| Compound | Space group | measured | Method | Calculated E_gap [eV] |
|---|---|---|---|---|
| cinnabar (HgS) | P3221 | band gap = 2.1 eV (red form) | DD-RSH-CAM with spin-orbit coupling | 2.37 |
| Mg15ZnTa8N24 | P1 | - | r2SCANh | 4.09 |
| RuMo7S16 | Amm2 | - | hybrid DFT (HSE06) | 0.84 |
| Tl7AgTi8W8O40F8 | Cm | - | HSEsol | 4.14 |
| Li32MnTa31O64 | P-6m2 | - | hybrid DFT (HSE06) | 1.32 |
| Ti2ON2 | P1 | - | hybrid DFT (HSE06) | 2.10 |
| Hf6CoGa2 | P-62m | - | DFT (PBEsol) | 0.00 |
| Na2BeB2O5 | C2/c | - | an optimally tuned hybrid | 8.99 |